Calculations on Er-doped polar orthorhombic ZrO2 (Pca2₁) with Er on 6.25% of cation sites and charge-compensating vacancies on 1.56% of O sites ((001) film, -2% biaxial strain, Zr30Er2O63 SQS cell, homogeneous polarization switching via the tetragonal phase) with DFT-LDA (remark: the same calculation in r2SCAN+rVV10 missed its lab check; real films switch at far lower fields) yield an intrinsic coercive field from the path's steepest slope (forward) of 10.0 MV/cm and an intrinsic coercive field from the path's steepest slope (backward) of 9.7 MV/cm.
With r2SCAN+rVV10, we obtain for a Cl atom (bonded to Ga of the surface) of reacted SiH2Cl2 (split into ClH2Si (on As) and Cl (on Ga)) on bare, unpassivated (110) In0.5Ga0.5As (adsorbed at a surface density of 0.69 × 10¹⁴ per cm²) (remark: the alloy is an ordered stand-in; other products may be lower) a bond length Cl-Ga (to the surface) of 2.20 Å and a height above the adsorbate-free surface's top heavy atom of 1.4 Å.
With DLPNO-CCSD(T)/CBS//B3LYP-D4 plus ωB97M-V/SMD solvation, we obtain for the conversion of S(O)2(OH)(OOH) and Ge(OH)3(SiH3) to H2SO4 and Ge(OH)3(OSiH3) in an aqueous medium (un-ionized molecules at 1 M in pure water, without explicit solvation) (remark: checked against only a few measurements) a Gibbs energy of reaction at 25 °C of -474.2 kJ/mol.
Calculations on the 8-formula-unit SrHfO3 perovskite supercell with 1 Ge substituted for Hf (R-3, cell relaxed at zero pressure, pseudocubic frame with a ≤ b ≤ c) with PBEsol on r2SCAN+rVV10 geometries (remark: not checked against measurements; functionals give different space groups) yield a mean Born effective charge of Sr along a of 2.53 e, a mean Born effective charge of Sr along b of 2.53 e, a mean Born effective charge of Sr along c of 2.53 e, a mean Born effective charge of Hf along a of 5.68 e, a mean Born effective charge of Hf along b of 5.68 e and a mean Born effective charge of Hf along c of 5.68 e.
With LC-ωPBE-D3(BJ)/SMD//B3LYP-D4, we obtain for the aqueous cleavage of the Si-O bond of Si(OH)2F-OSiH3 (a cluster model of SiO2) by H3PO4 (1 further explicit water, etchant at 1 mol/L, associative path) (remark: this method missed its lab check; the change with temperature is unreliable) a log10 of the Eyring rate per bond in s⁻¹ (80 °C, 1 mol/L of etchant) of 3.2 and a log10 of the Eyring rate per bond in s⁻¹ (160 °C, 1 mol/L of etchant) of 3.1.
With DD-r2SCAN + one-dimensional multiphonon theory with HSE06 coupling, we obtain for a complex of a P atom occupying a N lattice site and a vacant N site (P_{N}–Va_{N}) in GaN (N↑ − N↓ equivalent to 0 μB at q = +3 and 1 μB at q = +2) (remark: one charge is never the lowest (negative U); the repulsion is overstated; such values missed their lab check badly, and real capture can be far faster) a direct multiphonon capture cross-section at 300 K (hole capture at charge +2) of 1.3e-19 cm².
Calculations on an O atom (neighbours Ga at 1.82 Å (which has 4 O), Ga at 1.83 Å (4 O), Zn at 2.00 Å (4 O)) in amorphous InGaZnO4 (cooled at 3 K/ps) (defect-free, quenched sample 7, 1 eV broadening, energy scale calibrated to ZnO's measured peak) with r2SCAN with half a core hole (remark: not checked against measurements; a learned potential made the glass) yield a peak cross-section of the O K-edge absorption (1st of 2 peaks) of 1.04 Mb and a peak cross-section of the O K-edge absorption (2nd of 2 peaks) of 1.08 Mb.
Calculations on As on Si's site next to a vacancy of Si in alpha-quartz SiO2 (P3221) (in its lowest form at each charge) with r2SCAN meta-GGA (remark: depends on the cell's size; the supercell may bias an open shell's anisotropy; not checked against measurements) yield a slope of the formation energy with tensile biaxial strain in the (001) plane (charge +1, Fermi level at the valence band top) of -76 meV/%, a slope of the formation energy with tensile strain under uniaxial stress along [100] (charge +1, Fermi level at the valence band top, minimum over orientations) of -114 meV/% and a slope of the formation energy with tensile strain under uniaxial stress along [100] (charge +1, Fermi level at the valence band top, maximum over orientations) of 15 meV/%.